aminated monoclinic HfO2(001) with 3.8 × 10¹⁴ cm⁻² bridging NH2 and 3.8 × 10¹⁴ cm⁻² bridging OH, Hf atom (in C6H18HfN3; bonded to 3 N, and to N and 2 O of the surface) of the adsorbed product of the step N-H* + Hf(NMe2)4 → N-Hf(NMe2)3* + HNMe2, adsorbed at a surface density of 0.95 × 10¹⁴ per cm² by HSE06 ΔSCF on r2SCAN+rVV10 geometries (remark: its lab check passed, but had no case like this; the surface is metastable, as it has a lower form; its calibration, in a metal, may not carry over; the product may have lower forms; less sure for a transition metal in a compound) → BE(Hf 4f7/2) relative to E_vac of the surface prior to adsorption (single-line experimental calibration) 19.85 eV